With r²SCAN+rVV10, we obtain for the band of the symmetric stretch of H bonded to Ru and Si (mixed with the antisymmetric stretch of H bonded to Ru and Si; 2 modes per cell) at the reacting site before the step SiH2Cl* → SiH2* + Cl* (earlier: SiH2Cl2 dissociates at its bond to Cl) on pristine Ru(0001) (1.0 nm² cell) (remark: two H had left the Si atom beforehand, which the equation doesn't show) a relative contribution of the named vibration to the band of 67 %.

With r2SCAN meta-GGA, we obtain for a Ga atom (bonded to 4 O; 3.50 Å from the defect) at an O vacancy (charge +2; the missing O was bonded to 2 Ga and 1 Zn; nearest metals Zn at 2.0 Å, Ga at 2.2 Å, Ga at 2.9 Å, Zn at 3.3 Å and Ga at 3.5 Å) in amorphous Ga-Zn-O with Ga:Zn = 1:1 (remark: such values missed their lab check; a learned potential made the glass) a ⁷¹Ga quadrupolar coupling constant C_Q of 18.3 MHz and an electric field gradient asymmetry parameter of 0.75.

With HSE06 hybrid DFT, we obtain for a Si vacancy with added 4 H near the interface of SiO2 on the polar faces of 4H-SiC (0.7 Å into the 4H-SiC from interface 1, the Si face, (0001), of 4H-SiC against SiO2) (remark: one site in one model; the defect moves or rebonds away from this site; includes a wider rearrangement of the stack; its depth differs with its charge; not checked against measurements) an E_b relative to 4 free H atoms (positive if bound), at fixed charge q = +1 of 9.95 eV.

With r2SCAN meta-GGA, we obtain for an O atom (bonded to 2 Ga and 1 Zn; 3.36 Å from the defect) at an O vacancy holding one H (charge -1; as H on metal; the missing O was bonded to 1 In, 1 Ga and 1 Zn; nearest metals Ga at 1.6 Å, Zn at 1.7 Å, In at 2.5 Å, Zn at 3.2 Å and Ga at 3.2 Å) in In-Ga-Zn oxide (amorphous, 1:2:1 metal atomic ratio) (remark: such values missed their lab check; a learned potential made the glass; metals trap two of the electrons, and in HSE06 such forms are almost never as stable as charge +1) a nuclear quadrupole coupling constant C_Q of ¹⁷O of 6.44 MHz and an electric field gradient asymmetry parameter of 0.37.

Calculations on gaseous AsH2(hmds) (name: (bis(trimethylsilyl)amino)arsine) with binary-encounter-Bethe (BEB) theory on Hartree-Fock orbitals with an ωB97M-V threshold (remark: not checked against measurements) yield a σ_ion (total, electron impact, 70 eV) of 29.8 Å², a σ_ion (total, electron impact, 100 eV) of 28.6 Å², a σ_ion (total, electron impact, 200 eV) of 22.2 Å², a σ_ion (total, electron impact, 500 eV) of 12.8 Å² and a σ_ion (total, electron impact, 1000 eV) of 7.66 Å².

With HSE06-D3(BJ)//r²SCAN+rVV10, we obtain for the reaction Hf(dmae)2* + Hdmae(g) → Hf(dmae)3* + H* (on O) (dmae = 2-dimethylaminoethoxide) at a top Hf atom (originally bonded to 6 O) on bare m-HfO2(-111) surface (1.31 nm² cell) (remark: not checked against measurements; a state may be metastable; crowded by its periodic images) a reaction energy for uptake of the ligand of -0.98 eV.

With r²SCAN on r²SCAN+rVV10 geometries, we obtain for an O atom (bonded to C, and to Zr of the surface; O-C 1.16 Å, O-surface Zr 2.49 Å; one of 2 alike) of intact adsorbed dicobalt hexacarbonyl tert-butylacetylene on bare m-ZrO2(-111) surface (coverage 0.75 per nm²) (remark: at best metastable, as a reacted form is lower) an initial-state Bader charge of O (no core hole) of -1.23 e and a peak-to-peak variation of the initial-state oxygen 1s shift among like atoms of 0.13 eV.

With ωB97M-V with measured sublimation enthalpies and rev-vdW-DF2's formation energy of the solid, we obtain for the overall reaction 5 Ti(C6H6)2(g) + 3 SiH3N(CH3)2(g) → Ti5Si3(s) + 10 C6H6(g) + 3 CH3NCH2(g) + 6 H2(g) (remark: this method missed its lab check) a Δ_rH(298 K) of -6.52 eV.

With LAK on r²SCAN geometries, we obtain for a Zn atom (bonded to 3 O and 1 H; to 4 O without the defect; 1.78 Å from the defect) at an O vacancy holding one H (charge +1; as H on metal; the missing O was bonded to 1 In and 3 Zn; nearest metals Zn at 2.0 Å, Zn at 2.1 Å, In at 2.4 Å, Zn at 2.8 Å and Zn at 3.4 Å) in amorphous In-Zn-O with In:Zn = 1:3 (remark: such values missed their lab check; a learned potential made the glass) a ⁶⁷Zn quadrupole coupling constant (C_Q) of 51.8 MHz.

With RPBE//rev-vdW-DF2, we obtain for the reaction Co(CO)4(g) + SiH3N(CH3)2(g) → CoSi(s) + CH3NCH2(g) + 4 CO(g) + 2 H2(g) (remark: this method missed its lab check, putting depositions too far uphill) a ΔE_el for the reaction of 2.28 eV, a free energy of reaction, ΔG_r, at 200 °C and a partial pressure of 1 bar for each gas of -1.14 eV, a free energy of reaction, ΔG_r, at 300 °C and a partial pressure of 1 bar for each gas of -1.76 eV and a free energy of reaction, ΔG_r, at 400 °C and a partial pressure of 1 bar for each gas of -2.39 eV.

Calculations on an O atom (bonded to 2 Ga and 1 Zn; 3.28 Å from the defect) at an O vacancy (charge 0; the missing O was bonded to 3 Ga; nearest metals Ga at 1.4 Å, Ga at 1.6 Å, Ga at 2.6 Å, Ga at 3.3 Å and Ga at 3.3 Å) in amorphous Ga-Zn-O with Ga:Zn = 5:1 with LAK on r²SCAN geometries (remark: such values missed their lab check; a learned potential made the glass; includes a lasting rearrangement of the glass) yield a nuclear quadrupole coupling constant C_Q of ¹⁷O of 4.90 MHz.

Calculations on the reaction Ta(CH3)3Cl2* → Ta(CH3)2Cl2* + CH3* on Al-terminated Al3Ta(110) whose surface already holds 3.6 CH3CH(CH2)CH3 per nm² (1.4 nm² cell) with r²SCAN+rVV10//rev-vdW-DF2 (remark: the same calculation in rev-vdW-DF2 missed its lab check on clean surfaces' barriers; DFT didn't follow the whole path) yield a barrier height from the adsorbed reactant to the transition state of 1.16 eV and an apparent activation energy relative to the gas-phase reactant of 0.65 eV.

With RPBE ΔSCF on r²SCAN+rVV10 geometries, we obtain for a surface Ta atom (bonded to 5 N, and to Cl of the adsorbate; 0.6 Å below the adsorbate-free surface's top heavy atom; one of 2 alike) beside intact adsorbed BCl3 on clean, distorted cubic TaN(100) surface (coverage 0.65 per nm²) (remark: its lab check passed, but had no case like this; the thin slab distorts; the surface is metastable, as it has a lower form; the slab is probably too thin, so it may be 0.4 eV off; its calibration, in a metal, may not carry over; a bond of the surface opens) a Ta 4f7/2 binding energy (referenced to the Fermi level, calibrated to one measured line) of 23.74 eV.

Calculations on CH3CH2I* → CH3CHI* + H* on Ir(111) with 2.5 Me-amd per nm² (1.61 nm² cell, Me-amd: N,N'-dimethylacetamidinate) with optB88-vdW//rev-vdW-DF2 (remark: the same calculation in rev-vdW-DF2 missed its lab check on clean surfaces' barriers) yield a barrier height from the adsorbed reactant to the transition state of 1.11 eV and a reverse activation barrier from the separately adsorbed products of 1.38 eV.

With r²SCAN+rVV10, we obtain for the band of the symmetric Mo-O stretch of O bonded to Mo (one mode per cell) at the reacting site after the step O-H* + MoO2Cl2 → O-MoO2Cl* + HCl on amorphous InGaZnO4 with 6.9 OH per nm² (1.2 nm² cell) (remark: such values missed their lab check in r2SCAN+rVV10; one small patch, and a learned potential made the glass; the product may have lower forms) a harmonic frequency ω of 988 cm-1 and a harmonic vibrational frequency upon H-to-D isotopic substitution of 988 cm-1.

With PBEsol (partly with r²SCAN force constants) + T-matrix and Boltzmann transport, we obtain for B in an interstitial position in alpha-gallium nitride (charge +1, no free-carrier scattering, 1e20 defects/cm³, averaged over directions) (remark: the same calculation in r2SCAN missed its lab check on dopants that give free carriers; the defect's scattering is probably a little low) a reduction in lattice thermal conductivity at 300 K of 51 % and a thermal resistivity increment ΔW (300 K) of 4.6 m K/kW.

With RPBE on r²SCAN geometries, we obtain for dissolved Li in IrO2 in P42/mnm (rich limits set by the pure elements or spontaneous vacancies, ignoring other compounds) (remark: not checked against measurements) an equilibrium activation energy for diffusion by the interstitial mechanism, relative to its most stable site (Ir-rich limit) of 1.10 eV and an equilibrium activation energy for diffusion by the interstitial mechanism, relative to its most stable site (O-rich limit) of 2.93 eV.

With r2SCAN meta-GGA, we obtain for an In atom (bonded to 6 O; 3.11 Å from the defect) at interstitial H (charge -1; as H on metal; nearest metals In at 1.8 Å, In at 2.1 Å, Zn at 3.0 Å, In at 3.1 Å and In at 3.4 Å) in In-Ga-Zn oxide (amorphous, 4:1:1 metal atomic ratio) (remark: not checked against measurements; a learned potential made the glass; usually not the lowest form at this charge; without the cell's charged background, about 0.2 eV higher per unit of positive charge; with the core hole its sign may differ) an In 1s XPS binding energy shift (initial-state approximation) referenced to the mean of all In sites in the defect-free film of 0.06 eV and an In 1s binding energy shift without final-state effects, relative to the same atom in the absence of the defect of 0.07 eV.

Calculations on an O atom (bonded to 3 In and 1 Ga; 3.88 Å from the defect) at interstitial H (charge -1; as H on metal; nearest metals Zn at 1.6 Å, In at 2.0 Å, Zn at 2.4 Å, Zn at 2.6 Å and Zn at 3.2 Å) in amorphous In-Ga-Zn oxide (In:Ga:Zn = 5:1:6) with HSE06 on r²SCAN geometries (remark: such values missed their lab check; a learned potential made the glass; usually not the lowest form at this charge; includes a lasting rearrangement of the glass) yield a nuclear quadrupole coupling constant C_Q of ¹⁷O of 2.06 MHz.

Calculations on Cr on the Al site in GaAl3P4 in P-43m, No. 215 (an ordered alloy, in the growth that favours it most, with chemical potentials relative to the elements of -1.01 eV for Cr and -1.35 eV for Al) with r²SCAN with HSE06 band edges (remark: the defect may not keep this charge in a larger cell; not checked against measurements) yield a formation energy at the VBM for charge state +2 of 1.66 eV.

With ωB97X-D3(BJ), we obtain for the gas-phase ligand exchange RhF6 + SiCl4 → RhClF5 + SiCl3F a transition-state entropy at 298 K and 1 bar (relative to the separated reactants, quartet path, step 2 of 2) of -113.7 J/(mol K) and a zero-point contribution to the transition-state enthalpy (relative to the separated reactants, quartet path, step 2 of 2) of -1.7 kJ/mol.

With r2SCAN meta-GGA, we obtain for V_OH defect (one H inside an O vacancy) in amorphous SnO2 (charge +1, with H bonded to Sn at 1.96 Å, Sn at 2.01 Å, and 2.48 Å from the nearest O) (remark: a learned potential made the glass; this method's wavenumbers just missed their lab check) a wavenumber of the stiffest harmonic H mode of 1272 cm-1 and a H Bader charge of -0.48 e.

With r²SCAN ΔSCF on HSE06 geometries, we obtain for a Si atom (bonded to 3 O at 1.58 to 1.60 Å and 1 F at 1.68 Å; bonded to the added F; 2.0 Å into the amorphous SiO2 from the interface at the Ga face (0001) of GaN) at an O vacancy with added F (charge 0; spin moment 1 μB; 1.0 Å into the amorphous SiO2 from the interface at the Ga face (0001) of GaN) in a stack of SiO2 on the polar planes of GaN (remark: atoms' shifts narrowly missed their lab check; one small model of the interface; the mean of any spin-split line; the frozen core made Si's shifts 12% too large in test molecules) a core-level shift (CLS) of Si 2p from its mean binding energy inside the pristine (defect-free) amorphous SiO2 of 0.21 eV.

Calculations on one impact of a neutral 25 eV Ne atom on clean Si(100) surface with the p(2×2) buckled-dimer reconstruction (incident along the normal, on a line that passes 1.79 Å from Si at the top and 0.84 Å from Si 1.4 Å below the top, slab at 0 K, depths below the host's highest atom, negative above it) with r²SCAN molecular dynamics (remark: one trajectory, not a mean) yield a projectile nearest-neighbour distance after 25.1 fs of 1.40 angstrom, a projectile nearest-neighbour distance after 28.5 fs of 1.56 angstrom, a projectile nearest-neighbour distance after 50.1 fs of 1.80 angstrom, a projectile nearest-neighbour distance after 87 fs of 2.04 angstrom, a projectile nearest-neighbour distance after 128.5 fs of 2.44 angstrom and a projectile nearest-neighbour distance after 167.9 fs of 3.36 angstrom.

Calculations on one C atom on free-standing monolayer hexagonal BN containing one divacancy with r²SCAN+rVV10 (remark: r2SCAN+rVV10 missed the one such barrier measured; the top is a crossing of two spin states, not a saddle) yield a relative energy of the penetration transition state, pristine-sheet adatom reference of -7.61 eV.

Calculations on an In atom (neighbours O at 2.07, 2.12 and 2.20 Å; H at 1.91 Å; nearest metal Zn at 2.66 Å; 1.9 Å from the defect) with the most spin in its sphere at an O vacancy holding one H (charge 0; as H on metal; the missing O was bonded to 2 In and 1 Zn; nearest metals Zn at 1.9 Å, In at 1.9 Å, In at 2.9 Å, In at 2.9 Å and Ga at 3.2 Å) in In-Ga-Zn oxide (amorphous, 4:2:3 metal atomic ratio) with r2SCAN meta-GGA (remark: not checked against measurements; a learned potential made the glass; this method's Ga and In couplings were 30 to 70% too small in two measured radicals; the isotropic part lacks core polarization; this form is never the stable one in HSE06) yield an isotropic part of the ¹¹⁵In hyperfine tensor of 2735 MHz, an A_min(¹¹⁵In) (hyperfine principal value of smallest magnitude) of 2638 MHz, a principal ¹¹⁵In hyperfine coupling constant of intermediate magnitude of 2647 MHz and a largest-magnitude principal value of the ¹¹⁵In hyperfine tensor of 2919 MHz.

With ωB97M-V//ωB97X-D3(BJ), we obtain for the reactant complex of the gas-phase ligand exchange MoI4 + SiH2Cl2 → MoHI3 + SiHCl2I (triplet) (remark: not checked against measurements) a ΔH_298 with respect to the isolated reactants of -10.7 kJ mol⁻¹.

With r²SCAN on r²SCAN+rVV10 geometries, we obtain for the reaction Si-C + CH3OH → Si-OCH3 + H-C of one molecule with one Si-C bond in bridged organosilica glass (SiCOH) with 25% CH2 and 75% O bridges (simulated as Si32C16O48H32) (at one 1.86 Å bond picked for a low transition state, with the attacked Si bonded to 3 O and 1 C, and the leaving C to 2 H and 2 Si at angles of 110°, 110° and 112° to the bond) (remark: barely checked against measurements; the glass is a bond-switching model; probably about 0.2 eV too low, to judge by coupled cluster on molecules) a saddle-point energy (isolated molecule + pristine glass taken as zero) of 1.57 eV and an E_TS − E(lowest state of the molecule beside the bond) of 1.76 eV.

With r²SCAN+rVV10, we obtain for monoclinic HfO2, space group P21/c, with Y on 12.5% and Mo on 6.25% of cation sites (stress-free, one quasi-random Hf26Y4Mo2O64 cell) (remark: not checked against measurements) a VRH bulk modulus of 163 GPa and a G_VRH of 93 GPa.

With r²SCAN+rVV10, we obtain for B1-phase Zn0.67Mg0.33O with Si occupying 2.08% of the cation sites and 2.08% of the cation sites vacant for charge compensation (stress-free, one quasi-random Zn30Mg16SiO48 cell) a volume per cation site of 18.87 Å^3.

Calculations on the gas-phase protolysis NbH3Cp2 + CH3OH → NbH2(CH3O)Cp2 + H2 with ωB97X-D3(BJ) yield a ΔS_r(T = 298 K, P = 1 bar) of -37.5 J/(mol K) and a reaction zero-point energy change ΔE_ZPE of -17.8 kJ mol⁻¹.

Calculations on Al on the Si site neighboring a Si antisite on the N site in beta-silicon nitride (on the N site with 3 Si neighbours at a mean 1.74 Å, net spin 0 μB at charge 0 and 1 μB at charge -1, in a metastable form at charge 0) with HSE06 + one-dimensional multiphonon theory (remark: one charge is never the lowest (negative U); the pair isn't bound at some charges; such values missed their lab check badly, and real capture can be far faster) yield a direct multiphonon electron capture cross-section at 300 K, charge state 0 of 1.1e-18 cm², a direct multiphonon electron capture cross-section at 150 K, charge state 0 of 5.9e-19 cm², a direct multiphonon electron capture cross-section at 450 K, charge state 0 of 2.4e-18 cm², a C_n (300 K, direct multiphonon capture, defect charge q = 0 before capture) of 1.5e-11 cm³/s and an E_a of the electron capture cross section around 300 K, defect initially in charge state 0 of 0.04 eV.